amorphous InGaZnO4, O atom (neighbours Zn at 1.96 Å (which has 4 O), Ga at 2.03 Å (5 O), In at 2.13 Å (5 O), In at 2.29 Å (6 O); 2.71 Å from the defect) at an O vacancy (charge +2; the missing O was bonded to 1 In, 1 Ga and 2 Zn; nearest metals Zn at 2.2 Å, Zn at 2.4 Å, In at 2.4 Å, Ga at 3.0 Å and In at 3.6 Å)
functional: LAK on r2SCAN geometries
remark: such values missed their lab check; a learned potential made the glass; includes a lasting rearrangement of the glass; the sign means little, as η is near 1
¹⁷O quadrupolar coupling constant C_Q: 1.88 MHz
EFG tensor asymmetry: 0.82